Crystal, Symmetry, System, Functional, Remark, Result, lab value
InAs (indium arsenide), No. 136, "(001) slab, slab thickness = 4.3 Å", PBEsol, -, ionization potential 5.38 eV, InAs (F-43m): ionisation energy 5.3 eV (photoemission threshold)
Al₂Ga₄PAs₅, No. 146, "Te at the As position (site 2 of 3), 1 out of 20", r²SCAN+D4, -, theoretical max. energy gap near E_F 1.312 eV; theoretical HOMO-LUMO energy gap ΔE_HL 0.000 eV, -
InAuNiSn, P3m1, -, r2SCAN, -, DOS within ~0.4 eV of E_F 0.437 states/eV per atom, -
MnAg₂GeS₄, No. 82, "neutral Cu in an interstitial position, simulation box of 32 atoms", PBEsol+DMFT, -, largest paramagnetic-state d-shell local moment at long times 4.731 μB; largest instantaneous d-shell moment m_inst 4.761 μB, -
Ni₂Ca (10-10), No. 194, slab thickness = 8.6 Å, PBEsol, -, surface energy γ 1.17 J m⁻², -
Bi₂S₂Se, No. 166, -, HSE06+D3, -, theoretical lowest direct band-gap energy E_dir 1.528 eV, -
VOCl, Pmmn, -, rev-vdW-DF2, -, theoretical E_gap 0.00 eV, band gap 2.0 eV (bulk)
NiCoPdFeMn₂, No. 107, -, SevenNet-l3i5 (machine-learned potential), doubtful: it relaxed to a cell whose proportions differ from the given one's by over 8%, "max. Γ phonon freq. (computed cell) 395.9 cm⁻¹; E_mix (ref. Mn₂FePdNi₂ and Mn₂FePdCo₂, both P4mm) 13.24 meV atom⁻¹", -
WSnAl₂O₈, No. 8, "Bi at the Sn position, 1 out of 4", DD-RSH-CAM, doubtful, theoretical max. energy gap near E_F 2.555 eV, -
Cs₂SnCl₆ (cesium tin(IV) chloride), No. 164, -, PET-MAD-S 1.6+D3(BJ) (machine-learned potential), -, second-order elastic constant C44 3.64 GPa; Poisson's ratio (Hill) 0.294; aggregate compressional wave velocity V_P 2.571 km/s; aggregate shear-wave velocity V_S 1.389 km/s; Debye temperature derived from elastic moduli 148.0 K, -
SnGaRu₂Sc₄, No. 166, "Al at the Ga position, 1 out of 4", optB86b-vdW, -, DOS within ~0.4 eV of E_F 0.525 states/eV per atom, -
OsK₂RbO₄, No. 119, -, WC, doubtful: it includes the strain energy of another functional's geometry, formation enthalpy -1.49 eV atom⁻¹, -
PtSSe, No. 166, "sheet, 4-layer slab", r²SCAN+D3(BJ), -, theoretical E_gap 0.51 eV, -
ordered Sn₀.₅Ge₀.₅Se₀.₅Te₀.₅ (010), No. 9, slab thickness = 4.2 Å, HISS, doubtful: it includes the strain energy of another functional's geometry, surface energy γ 0.13 J m⁻², -
Sn₄InPd₃La₂, No. 115, "neutral In-on-Sn antisite (site 1 of 3), 30 atoms per supercell, pure elements as reference", PET-MAD-S 1.6 (machine-learned potential), -, defect formation enthalpy ΔH_f 0.02 eV, -
Bi₃Sb₃S₂Te₇, No. 1, "sheet, 2-layer slab", PET-OMat-S+D3(BJ) (machine-learned potential), doubtful, cleavage energy E_cl 0.39 J m⁻², -
Zn₂Ni₆N (111), No. 225, slab thickness = 12.5 Å, r2SCAN, -, DOS within ~0.2 eV of E_F 0.447 states/eV per atom, -
CoSb2F12, P-1, "sheet, 2 layers", LDA, -, magnetic moment 0.20 μB per atom, -
Co₃V, No. 221, -, optPBE-vdW, -, DOS within ~0.4 eV of E_F 0.993 states/eV per atom, -
Ti3Zn3N, Fd-3m, "S substituting for N, 1 in 4", AM05, -, DOS within ~0.4 eV of E_F 0.713 states/eV per atom, -
Mn₃Nb₂Ge, No. 166, "neutral Mn vacancy, simulation box of 24 atoms", PBEsol, -, DOS within ~0.4 eV of E_F 1.131 states/eV per atom; spin polarisation near the Fermi level 28.45 %; maximum local spin moment 1.050 μB, -
Ir₇Ti₄Si₆, No. 229, "Mg at the Ti position, 1 out of 8", r²SCAN+D3(BJ)-ATM, -, DOS within ~0.4 eV of E_F 0.296 states/eV per atom, -
BaSi2-type strontium digermanide, -, "neutral Ge vacancy (site 3 of 3), simulation box of 24 atoms", r2SCAN, -, theoretical max. energy gap near E_F 0.227 eV; theoretical HOMO-LUMO energy gap ΔE_HL 0.076 eV, -
Zn₄Rh₄MgLi₃, No. 8, -, HSE12+SOC, doubtful: it includes the strain energy of another functional's geometry, "E_mix (ref. MgRhZn and LiRhZn, both Amm2) 17.45 meV atom⁻¹", -
Fe10Si, C2/m, "(100) surface, 5.0 Å film", HSE06, -, DOS within ~0.2 eV of E_F 0.306 states/eV per atom; spin polarisation near the Fermi level -6.67 %; maximum local spin moment 3.263 μB, -
VTiO₄ (010), No. 44, slab thickness = 3.8 Å, CHGNet 0.3.0 (machine-learned potential), -, surface energy γ 0.36 J m⁻², -
Al₃RhSc₃Si₂, No. 189, -, r2SCAN, -, a-axis lattice constant 6.592 Å; unit-cell parameter c 4.057 Å; mass density 4.078 g/cm3; avg. NN distance r_NN 2.629 Å; minimum distance between any two atoms 2.562 Å, -
GaZn₂Ru₄Ge, No. 123, "neutral Zn vacancy (site 1 of 2), 32 atoms per supercell, pure elements as reference", HSE06, doubtful: it includes the strain energy of another functional's geometry, defect formation enthalpy ΔH_f 2.48 eV, -
HgI2Cl, P1, "Se substituting for I (site 3 of 4), 1 in 16", rVV10, -, ΔE_sub 1.43 eV, -
Al₃Pd, No. 62, "neutral Al vacancy (site 2 of 2), simulation box of 32 atoms", optB88-vdW, -, DOS within ~0.4 eV of E_F 0.309 states/eV per atom, -
K₂CsAt₃, No. 164, -, PBEsol, -, theoretical lowest direct band-gap energy E_dir 2.947 eV, -
La2Cu6P3, P-62m, "(10-10) surface, 18.5 Å film", r2SCAN, -, workfunction 2.74 eV, -